First-principles data

When the (010) orthorhombic Pd4Co2Si3 surface in Amm2 (20.6 Å slab) is calculated with PBEsol, the net moment is 0.11 μB/atom.
When NiAs-type CrSb is calculated with WC, the net moment is 1.30 μB/atom.
We ran PBE+U on cubic SrCaCrReO6 in F-43m (remark: doubtful) and found that its net moment is 0.10 μB/atom.
When V2Te3 in R-3 is calculated with HSE06, the net moment is 0.84 μB/atom.